Simulation summary

With r²SCAN, we obtain for monoclinic CdAg2SiSe3S [No. 8] a weight loss as selenium in the first decomposition step of 12.6 %.
Calculations on KTlSe3 [Cmc21] with r²SCAN yield a weight loss as selenium in the first decomposition step of 16.4 %.